Q: What does PET-OMAD-S (machine-learned potential) give for neutral Zn$_{\mathrm{Pd}}$ (site 1 of 7) in Pd$_{14}$ZnAs [Amm2] (32-atom cell, from the pure elements)?
A: The E$_{f}$ is -1.3 eV.

Task: estimate the DFT (LDA) result for Rh substituting for In in AuIn2 [Fm-3m] (1 in 16) (remark: doubtful).
Answer: density of states within about 0.4 eV of the Fermi energy 0.417 states/eV per atom

Q: What does DFT-PBEsol give for a (110) thin film of AuBi (about 10 Å thick, with Cu for the outermost Au)?
A: The average nearest-neighbor distance is 2.761 angstrom, the vertical distance between the top and bottom atoms is 7.817 angstrom and the nearest-neighbor distance between a substituted site and the rest of the film is 2.677 angstrom.

Q: What does DFT-r2SCAN give for Zn$_{2}$SnSeS$_{3}$ [Cm]?
A: The atomic volume is 23 Å3/atom.

Task: estimate the DFT-r2SCAN result for neutral Ru$_{\mathrm{Al}}$ (next to 2 Co, 4 Rh and 2 Ru) in Ru$_{2}$Rh$_{3}$CoAl$_{6}$ [I4/mmm] (24-atom cell).
Answer: average outward breathing displacement of the defect's nearest neighbours 0.021 angstrom and maximum host-atom displacement 0.071 angstrom

Task: estimate the DFT-PBEsol result for YSc2Hf3N6 [C2/m].
Answer: atomic volume 12 Å3/atom

Task: estimate the DFT-HSE06 result for P$_{\mathrm{Se}}$ in In$_{3}$Se$_{2}$ [R$\bar{3}$m] (1 in 14).
Answer: density of states within about 0.4 eV of the Fermi energy 0.229 states/eV per atom

Task: estimate the r2SCAN+D4 result for neutral V$_{\mathrm{S}}$ (next to 3 Mg and 1 Zn) in Mg$_{2}$CdZn$_{3}$S$_{6}$ [Cm] (48-atom cell, from the pure elements) (remark: doubtful: it includes the strain energy of another functional's geometry).
Answer: E$_{f}$ 4.7 eV

Task: estimate the DFT-r2SCAN result for the (100) surface of Li2HgHF6 [C2/m] (8.4 Å film).
Answer: density of states within about 0.2 eV of the Fermi energy 0.366 states/eV per atom

Q: What does DFT-HSE06 give for ScPd$_{6}$Sn$_{2}$ [P$\bar{6}$2m] (remark: doubtful: it includes the strain energy of another functional's geometry)?
A: The E$_{f}$ is -0.8 eV/atom.

Q: What does DFT-r2SCAN give for the VIr$_{2}$ (101) surface [I4$_{1}$/amd] (7.4 Å film)?
A: The density of states within about 0.2 eV of the Fermi energy is 0.811 states/eV per atom, the spin polarization near E$_{F}$ is 8.48 % and the maximum spin magnetic moment on a single atom is 0.755 μ_B.

Task: estimate the DFT-r2SCAN result for neutral B$_{\mathrm{i}}$ in TiRuO$_{3}$ [R$\bar{3}$] (40-atom cell, from the pure elements).
Answer: E$_{f}$ 2.0 eV

Q: What does AM05 give for the MnNi$_{3}$ (0001) surface [P6$_{3}$/mmc] (4.0 Å film)?
A: The work function φ is 4.5 eV.

Task: estimate the DFT-r2SCAN result for Pd$_{\mathrm{Si}}$ in Heusler MnCo$_{2}$Si [Fm$\bar{3}$m] (1 in 8).
Answer: substitutional energy 2.9 eV

Task: estimate the DFT-HSE06 result for the Rb$_{2}$KRhCl$_{6}$ (11$\bar{2}$0) surface [P$\bar{3}$m1] (10.5 Å film).
Answer: calculated E$_{g}$ 3.2 eV

Task: estimate the rev-vdW-DF2 result for Cs2TaBr6 [Fm-3m].
Answer: calculated E$_{g}$ 0.0 eV